Q: What does LDA on r2SCAN+rVV10 geometries give for a t-HfO2 (101) slab in vacuum (P42/nmc, 6 cation layers) (indexed on a 3.6 × 3.6 × 5.2 Å cell, bare, doped with 1 Ta for Hf and 1 N for O per 45 Å² cell, dopants in the second cation layer) (remark: not checked against measurements; includes the doped film's leaving its phase)?
A: The solution energy (taking up monoclinic TaON and giving off monoclinic HfO2) is 0.001 eV per Ta and the vacuum-level offset of the doped film minus that of the undoped film (dopant-side face relative to the opposite face) is -2.35 eV.